HgWS2 (R3m, No. 160) / r2SCAN+rVV10 / mass density: 9.19 g cm⁻³ / cohesive energy: 4.48 eV/atom